DFT results

- H/InN(0001), with the reaction site excluded from the H coverage, reaction Cl* → Cl(g) (desorption of a radical) at a surface In atom, H on three top atoms in four, a neighbouring In bears H, 1.30 nm² cell: r²SCAN+rVV10 d_In-Cl of the breaking bond, before rupture 2.37 Å